- B3As2Sb in P3m1, -2.4% uniaxial strain along [0001]: PBEsol average lateral strain 0.334 %
- CdMgS₂ in P3m1, [112̄0] axis strained uniaxially by -2%: PBEsol average lateral strain 0.712 %
- α-berlinite AlPO₄, [112̄0] axis strained uniaxially by -3%: PBEsol average lateral strain 0.398 %
- α-MoSi₂, [110] axis strained uniaxially by +1.6%: PBE average lateral strain -0.202 %
- Si₂VMo₂N₅ in R3m, [0001] axis strained uniaxially by +0.75%: PBEsol average lateral strain -0.128 %
- Al₂Cr₃TiC₂ in P3m1, [112̄0] axis strained uniaxially by +2%: PBEsol average lateral strain -0.423 %
- LaMnFeGe2 in I-4m2, +4.5% uniaxial strain along [110]: PBE (remark: doubtful) average lateral strain -0.799 %
- SrCuSb in P63/mmc, -2% uniaxial strain along [0001]: r2SCAN average lateral strain 0.334 %
- GaBAsP in R3m, +0.75% uniaxial strain along [1-100]: r2SCAN+rVV10 average lateral strain -0.130 %
- ZnCd₂MgS₄ in P3m1, [11̄00] axis strained uniaxially by +1%: r2SCAN average lateral strain -0.337 %
- TiSi₆C₇ in R3m, [0001] axis strained uniaxially by +0.75%: PBEsol average lateral strain -0.095 %
- Mo₂S₃Se in P3m1, [11̄00] axis strained uniaxially by +0.5%: PBE+D3(BJ) average lateral strain -0.091 %
- PbSiGe2 in P3m1, -0.8% uniaxial strain along [1-100]: PBEsol average lateral strain 0.209 %
- β-Sn₃N₄, [0001] axis strained uniaxially by -1.5%: PBEsol average lateral strain 0.421 %
- TiNiSi2 in P4/mmm, +3% uniaxial strain along [001]: PBEsol average lateral strain -0.831 %
- SbBN2 in P-3m1, +1.5% uniaxial strain along [0001]: rev-vdW-DF2 average lateral strain -0.015 %
- TiPbSb₂ in R3m, [0001] axis strained uniaxially by -3.6%: PBE average lateral strain 1.233 %
- NiFeMn₂ in P4/mmm, [110] axis strained uniaxially by -2.25%: PBE average lateral strain 0.685 %
- tetragonal ZrSrO₃ in I4/mcm, [001] axis strained uniaxially by +1.6%: PBE average lateral strain -0.434 %
- InGa₂N₃ in P3̄m1, [112̄0] axis strained uniaxially by +1%: PBE average lateral strain -0.254 %
- SnGeSeTe in R3m, [0001] axis strained uniaxially by +2%: PBE average lateral strain -0.397 %
- GaInCu₂O₄ in P6̄m2, [0001] axis strained uniaxially by +1.5%: PBE average lateral strain -0.547 %
- O3-ScNaO₂, [0001] axis strained uniaxially by +1.2%: PBE average lateral strain -0.123 %
- Au₅Cu₃ in I4/mmm, [110] axis strained uniaxially by -1.6%: PBEsol average lateral strain 0.710 %
- Nb₂TiCN₂ in P3m1, [112̄0] axis strained uniaxially by -2.4%: r2SCAN average lateral strain 0.736 %
- ferroelectric LiNbO3 in R3c, +0.8% uniaxial strain along [0001]: PBEsol average lateral strain -0.216 %
- WZrN₂ in P6̄m2, [0001] axis strained uniaxially by +1%: PBE average lateral strain -0.225 %
- Cd₆SeSTe₄ in P3, [11̄00] axis strained uniaxially by +2.4%: r2SCAN average lateral strain -0.847 %
- CdAg₃ in P6₃/mmc, [0001] axis strained uniaxially by +0.75%: PBEsol average lateral strain -0.191 %
- R8 Si in R3̄, [0001] axis strained uniaxially by -1%: PBE average lateral strain 0.180 %
- FeRuBi₂O₆ in R3, [0001] axis strained uniaxially by +2.4%: PBEsol average lateral strain -0.536 %
- CuPt-ordered GaInSb₂, [112̄0] axis strained uniaxially by -1%: PBEsol average lateral strain 0.269 %